Calculations on ZrTi2Si2 [P4/mbm] (uniaxially strained by -1% along [001]) with PET-OMat-S (machine-learned potential) yield a strain energy of 0.641 meV/atom and an axial stress under uniaxial loading (tensile positive) of -1.259 GPa.

With PET-OMAD-S+D3(BJ) (machine-learned potential), we obtain for strontium orthogermanate [Fddd] (uniaxially strained by +0.8% along [100]) a strain energy of 0.370 meV/atom and an axial stress under uniaxial loading (tensile positive) of 0.957 GPa.